DFT results

| Compound | Symmetry | Functional | Magnetic moment [μ_B/atom] |
|---|---|---|---|
| Ti3Co3BeB2 | P-62m | r2SCAN | 0.06 |
| Ga4Cu2Te7 | #5 | r2SCAN | 0.00 |
| Ca2CsH5 | #140 | r2SCAN | 0.00 |
| NbSe2I2 | #12 | r2SCAN+rVV10 | 0.00 |